{"formula": "C₄H₁₂Br₄CuN₂", "sg": "C2/c", "case": "at 3 GPa", "xc": "HSE06+D3", "total magnetic moment per atom [Bohr magnetons per atom]": 0.04}
{"formula": "Sc₂FeAl₄Ga₂", "sg": "I4/mmm", "xc": "DFT (PBEsol)", "E_form [eV per atom]": -0.47}
{"formula": "Pu₂O₂S", "sg": "P-3m1", "case": "uniaxial strain ∥ [0001]: +0.8%", "xc": "DFT (PBEsol)", "total magnetic moment per atom [Bohr magnetons per atom]": 2.00}
{"formula": "Be8HfTa3", "sg": "Fmmm", "xc": "LAK", "volume per atom [Å³/atom]": 12.0}
{"formula": "IrPt₄Ag₃", "sg": "P3m1", "case": "biaxially strained by +0.5% in the (0001) plane", "xc": "PET-OMat-S (machine-learned potential)", "volume per atom [Å³/atom]": 16.2}
{"formula": "C₁₂H₁₆Cl₄N₂O₆Pt", "sg": "P-1", "case": "at 4 GPa", "xc": "r2SCAN+SOC", "theoretical minimum vertical band gap [eV]": 1.433}
{"formula": "Rb₂CaSe₂O₈", "sg": "R-3m", "case": "biaxially strained by -0.75% in the (0001) plane", "xc": "DSH", "theoretical band gap Eg [eV]": 8.61}
{"formula": "CdAt₂", "sg": "R-3m", "xc": "DFT (LDA)", "effective mass of electrons [mₑ]": 0.10}